Ru4Al3Ge (ruthenium aluminum germanide) (Pmmm); r2SCAN meta-GGA; bulk modulus: 228 GPa
Zr2Ta2SnC3Sb (P3m1); r2SCAN meta-GGA; volume: 16.4 Å³ per atom
CuZn4AlS6 (C2), (101) surface, slab: large; the study of adsorption in HSE06 (starting from r2SCAN's structures); adsorption energy of CO by HSE06: -0.64 eV
Sc2CSe (P63/mmc), (0001)-oriented surface; r2SCAN meta-GGA; surface energy: 1.32 J/m²
Ba7LaCoFe3S16 (Pm); r2SCAN+rVV10; magnetic moment: 0.11 μB per atom
W3B4 (tungsten boride) (P-4m2); r2SCAN meta-GGA; volume: 9.7 Å³ per atom
K3Co12Ge2As34 (C2/m); r2SCAN meta-GGA; density: 6.83 g/cm³; energy above competing phases: 13 meV/atom; cohesive energy: 3.53 eV/atom; states at Fermi level: 0.21 per eV per atom
BaSc6Se9 (P-62m); r2SCAN meta-GGA; bulk modulus: 44 GPa
CaNi4Ga (Cmmm); r2SCAN meta-GGA; density: 6.87 g/cm³; energy above competing phases: -14 meV/atom; cohesive energy: 4.21 eV/atom; states at Fermi level: 0.66 per eV per atom
Na7Ca3Mo6O25 (sodium calcium molybdenum oxide) (P-6); r2SCAN+U; density: 3.26 g/cm³; energy above competing phases: 85 meV/atom
K4Li2CaSiAs4 (I-42m); r2SCAN+rVV10; density: 2.88 g/cm³; cohesive energy: 2.92 eV/atom
LiNb2S4 (C2/m); r2SCAN+rVV10 (remark: the magnetic order is undecided); largest atomic moment: 0.16 μB; magnetisation: 0.00 T; size of the spin polarisation at Fermi level: 0.00 %; lead of parallel spins over the best other order: -4 meV per magnetic atom
CdBeTe2 (Cc); derived from a search for surface states (r2SCAN+rVV10) (remark: may differ on a face or cut of like energy); share of the crystal's semilocal gap that the face keeps: 100 %
K2Zn3Se4 (potassium zinc selenide) (Ibam), (112)-oriented surface; r2SCAN meta-GGA; surface energy: 0.31 J/m²
H2SiCO (Cmc21); an optimally tuned hybrid; theoretical band gap: 8.04 eV
Zr2Si2TeSe (P4mm); r2SCAN meta-GGA; magnetic moment: 0.00 μB per atom
Y3Sc2Ge3 (yttrium scandium germanide) (P63/mcm), interstitial nitrogen (N_i); r2SCAN meta-GGA; binding energy of one added N atom: 3.60 eV; volume that one added N atom takes up: -4.9 Å³; change of the cell's net moment with one N atom added: -4.55 μB
Sr2ZnIrO6 (strontium zinc iridium oxide) (I4/m); HSE06 hybrid DFT; theoretical least direct gap: 2.02 eV; theoretical band gap with spin-orbit coupling: 1.69 eV
TiZnGa2 intermetallic (P4/mmm), (212)-oriented surface; r2SCAN+rVV10; work function: 4.33 eV
Zr2Si2AsTe (P4/nmm); r2SCAN meta-GGA; volume: 19.6 Å³ per atom
Hf4Tl2GaN2 (hafnium thallium gallium nitride) (P-6m2); r2SCAN meta-GGA; bulk modulus: 128 GPa
HfNH (Pnma); optB86b-vdW; magnetic moment: 0.00 μB per atom
NaRaBiTe3 (sodium radium bismuth telluride) (Cmcm); r2SCAN+rVV10; density: 6.60 g/cm³; energy above competing phases: 67 meV/atom; cohesive energy: 3.17 eV/atom
modified spinel Mg2SiO4; r2SCAN meta-GGA; theoretical band gap: 5.59 eV; vs measured: Mg2SiO4 (forsterite, Pnma): band gap = 7.8 eV